[HSE06] alpha-quartz SiO2 [P3221], vacancy of O, charge -1, spin 1/2, about C1 symmetry, nucleus: O with 2 Si at 1.60 to 1.61 Å, 3.79 Å from the atom with the most spin (remark: a lower, rearranged state exists): atomic p spin population ρ_p (PAW sphere) = 0.003 electrons
[HSE06] m-HfO2, Ru-for-Hf substitution, charge +1, spin 3/2, about C1 symmetry, nucleus: O with 3 Hf at 2.06 to 2.12 Å, 2.76 Å from the atom with the most spin: atomic p spin population ρ_p (PAW sphere) = 0.023 electrons
[HSE06] beta-Si3N4 [P63/m], vacancy of N next to a vacancy of Si, charge +1, spin 1, on the N site with 3 Si at a mean 1.73 Å, about C1 symmetry, nucleus: N with 2 Si at 1.69 to 1.70 Å, with the most spin: atomic p spin population ρ_p (PAW sphere) = 0.518 electrons
[HSE06] sapphire (Al2O3), Al monovacancy, charge +1, spin 1, about C1 symmetry, nucleus: O with 1 O at 1.48 Å and 2 Al at 1.99 to 2.10 Å, 2.7 Å from the atom with the most spin (remark: the state is in doubt): atomic p spin population ρ_p (PAW sphere) = 0.031 electrons
[HSE06] Si2N2O [Cmc21], Cu on Si's site, charge -1, spin 1, about C1 symmetry, nucleus: N with 2 Si at 1.68 to 1.69 Å and 1 Cu at 1.91 Å, 1.91 Å from the atom with the most spin: atomic p spin population ρ_p (PAW sphere) = 0.161 electrons